Computed values

| crystal | symmetry | theory | remark | result |
|---|---|---|---|---|
| AgBa$_2$P | R-3m, #166 | DFT (r2SCAN) | - | m$_h$* (harmonic average over directions) 1.105 mₑ |
| SrBa2PbTeSe3 | Pm | DFT (r2SCAN) | doubtful | m$_h$* (harmonic average over directions) 0.777 mₑ |
| Cd$_2$HgMgS$_4$ | I-42m, #121 | HLE17 | - | m$_h$* (harmonic average over directions) 0.552 mₑ |
| AlGaSrTe$_4$ | P4/nbm, #125 | MS1 | - | m$_h$* (harmonic average over directions) 0.314 mₑ |
| Li$_2$ScSe$_4$Y | P2/m, #10 | r2SCAN+D3(BJ) | - | m$_h$* (harmonic average over directions) 0.623 mₑ |
| Au$_2$BeSiTe$_4$ | I-4, #82 | DFT (r2SCAN) | - | m$_h$* (harmonic average over directions) 0.147 mₑ |
| HfPt3S8 | P-3m1 | rVV10 | - | m$_h$* (harmonic average over directions) 1.493 mₑ; arithmetic mean of the Voigt and Reuss shear moduli 31.93 GPa; VRH Young's modulus 78.86 GPa; C$_{11}$ 172.7 GPa; C$_{12}$ 47.70 GPa |
| GeLiRhTi | F-43m, #216 | WC | doubtful | m$_h$* (harmonic average over directions) 1.064 mₑ |
| Cd$_2$MgS$_4$Zn | P-42m, #111 | DFT (r2SCAN) | - | m$_h$* (harmonic average over directions) 0.472 mₑ; highest zone-center phonon frequency of the computed cell 340.5 cm-1; mixing energy relative to Mg$_3$ZnS$_4$ and Cd$_3$ZnS$_4$ in the P-43m structure 0.616 meV atom⁻¹ |
| AsPS$_6$Sn$_2$ | R3, #146 | optB88-vdW | - | m$_h$* (harmonic average over directions) 0.861 mₑ; arithmetic mean of the Voigt and Reuss shear moduli 6.30 GPa; VRH Young's modulus 17.46 GPa; highest zone-center phonon frequency of the computed cell 518.0 cm-1; ν$_{VRH}$ 0.386 |
| MgHgSi2As4 | I-4 | DFT (r2SCAN) | - | m$_h$* (harmonic average over directions) 0.232 mₑ; arithmetic mean of the Voigt and Reuss shear moduli 33.73 GPa; VRH Young's modulus 86.73 GPa; C$_{11}$ 102.9 GPa; C$_{12}$ 49.98 GPa |
| BaCaCdSe$_3$ | Cmcm, #63 | DFT (r2SCAN) | - | m$_h$* (harmonic average over directions) 0.550 mₑ |
| IPbTeTl | R3m, #160 | rSCAN | - | m$_h$* (harmonic average over directions) 0.369 mₑ |
| SnBrI3 | P21 | rVV10 | doubtful | m$_h$* (harmonic average over directions) 1.279 mₑ |
| KSbSe2 | C2/c | DFT (r2SCAN) | - | m$_h$* (harmonic average over directions) 1.127 mₑ |
| BaO$_6$SrTeZn | F-43m, #216 | mBJ | doubtful | m$_h$* (harmonic average over directions) 1.408 mₑ |
| HMgPRa | P3m1, #156 | r2SCAN+SOC | - | m$_h$* (harmonic average over directions) 0.816 mₑ |
| ordered BeBr$_{1.5}$I$_{0.5}$ | Cm, #8 | DFT (LDA) | - | m$_h$* (harmonic average over directions) 1.851 mₑ |
| Na2AgNbO4 | I-42m | r2SCAN+D3(BJ) | - | m$_h$* (harmonic average over directions) 2.203 mₑ |
| Cu$_2$NaSe$_4$V | P-42m, #111 | mBJ | doubtful | m$_h$* (harmonic average over directions) 0.838 mₑ |
| CdMg$_4$O$_6$Zn | C2/m, #12 | hybrid DFT (HSE06) | - | m$_h$* (harmonic average over directions) 1.355 mₑ; highest zone-center phonon frequency of the computed cell 586.7 cm-1; mixing energy relative to Mg$_2$CdO$_3$ and Mg$_2$ZnO$_3$ in the Immm structure 8.659 meV atom⁻¹ |
| AgMgRbTe$_2$ | I-4m2, #119 | TASK | doubtful | m$_h$* (harmonic average over directions) 0.907 mₑ |
| BaCu$_2$Se$_2$SiTe$_2$ | C2, #5 | TASK | - | m$_h$* (harmonic average over directions) 1.524 mₑ |
| Cl$_2$I$_2$PbSr | P-1, #2 | r2SCAN+rVV10 | - | m$_h$* (harmonic average over directions) 1.940 mₑ; arithmetic mean of the Voigt and Reuss shear moduli 8.14 GPa; VRH Young's modulus 21.80 GPa; ν$_{VRH}$ 0.338; polycrystalline P-wave velocity 2.629 km s⁻¹ |